r²SCAN gives Ba$_{2}$Sr$_{5}$Zn (Pbam, #55) an intraband plasma frequency of 1.52 eV, a root mean square (RMS) electron velocity on the Fermi surface of 2.56 ×10⁵ m/s, a bulk resistivity × electron mean free path of 61.6 ×10⁻¹⁶ Ω m², a plasma frequency along the direction where it is lowest of 1.03 eV, a maximum plasma frequency of 1.76 eV and a ρλ product along the best axis of 44.2 ×10⁻¹⁶ Ω m².

r²SCAN predicts that Ca$_{2}$Zn$_{2}$In (Immm, #71) has an intraband plasma frequency of 4.54 eV, a root mean square (RMS) electron velocity on the Fermi surface of 6.56 ×10⁵ m/s, a bulk resistivity × electron mean free path of 16.6 ×10⁻¹⁶ Ω m², a plasma frequency along the direction where it is lowest of 4.29 eV, a maximum plasma frequency of 4.71 eV and a ρλ product along the best axis of 16.0 ×10⁻¹⁶ Ω m².

r²SCAN predicts that Dy$_{2}$Ni$_{3}$B$_{6}$ (Cmmm, #65) has an intraband plasma frequency of 3.31 eV, a root mean square (RMS) electron velocity on the Fermi surface of 3.78 ×10⁵ m/s, a bulk resistivity × electron mean free path of 18.6 ×10⁻¹⁶ Ω m², a plasma frequency along the direction where it is lowest of 2.76 eV, a maximum plasma frequency of 3.60 eV and a ρλ product along the best axis of 16.0 ×10⁻¹⁶ Ω m².

r²SCAN gives Zn$_{2}$Ga$_{3}$Al$_{6}$ (R-3m, #166) an intraband plasma frequency of 10.53 eV, a root mean square (RMS) electron velocity on the Fermi surface of 14.0 ×10⁵ m/s, a bulk resistivity × electron mean free path of 6.55 ×10⁻¹⁶ Ω m², a plasma frequency along the direction where it is lowest of 10.49 eV, a maximum plasma frequency of 10.61 eV and a ρλ product along the best axis of 6.40 ×10⁻¹⁶ Ω m².